First-principles data

Within DFT-r2SCAN, the (010) Ag3InMg2 surface (space group #65) (20.8 Å slab) is found to have a density of states within about 0.2 eV of the Fermi energy of 0.275 states/eV per atom.